Computed values

crystal & symmetry & theory & result \\
\hline
LiNdSn & P63mc & DFT-r2SCAN & CIE L* 73; a* coordinate in CIELAB color space 2; CIE 1976 b* coordinate 8; C* 9 \\
hexagonal SnPt2La & P6_3/mmc, no. 194 & DFT-r2SCAN & first-neighbor distance r(Pt–Sn) 2.76 Å; first-neighbor distance r(La–Pt) 3.14 Å \\